Calculated properties

Compound & System & Method & Remark & net Bader charge of the reacting O at the TS [e] & net Bader charge of the reacting Si at the TS [e] \\
\hline
(101) surface of α-cristobalite SiO$_2$ with 4.9 Q³ silanols per nm² & reaction O-H* + SiHMe3 → O-SiMe3* + H2 (first ligand exchange), 1.63 nm² cell & r2SCAN+rVV10 & charges from the smooth valence density & -1.52 & 2.79 \\